{"compound": "Bi2CaO6Tc", "space_group": "P2_1/c", "method": "r2SCAN", "V/N [Å³/atom]": 13.7}
{"compound": "BrIPa", "space_group": "C2/m", "method": "r2SCAN+rVV10", "m*_DOS,h [m_0]": 4.7, "effective density of states at the valence band edge at 300 K [per cm³]": 2.6e+20, "splitting between the top valence band and the next same-spin band [eV]": 0.00}
{"compound": "Hg2ILiO6", "space_group": "R-3", "method": "r2SCAN", "average Bader volume of Li [Å^3]": 3.3, "average Bader volume of Hg [Å^3]": 17.4, "average Bader volume of I [Å^3]": 8.4, "average Bader volume of O [Å^3]": 12.4}
{"compound": "Au3InLa4", "space_group": "Pmm2", "method": "r2SCAN", "saturation magnetisation μ_0M_s [T]": 0.018, "spin polarisation P(EF) [%]": 6}
{"compound": "Y3C2Bi", "space_group": "P63/mmc", "method": "r2SCAN", "mean imaginary dielectric constant ε₂ due to interband transitions at wavelengths of 800 to 2500 nm": 9.3}
{"compound": "YNiNpO6", "space_group": "P-31c", "method": "r2SCAN+U", "ΔE_hull [meV per atom]": 32, "mass density [g cm⁻³]": 6.76, "ΔHf (incl. SOC) [eV per atom]": -2.807}
{"compound": "Pd2AuTe4", "space_group": "C2/m", "method": "r2SCAN+rVV10", "L*": 86, "CIELAB a*": -1, "b*": 7, "C* value in CIELAB color space": 7}
{"compound": "F5N2Sr4", "space_group": "Immm", "method": "r2SCAN", "shear modulus [GPa]": 30.2, "Young's modulus [GPa]": 78.2, "negative ratio of transverse to axial strain": 0.29, "mass density [g cm⁻³]": 4.12, "K [GPa]": 63.1, "universal anisotropic index": 0.45}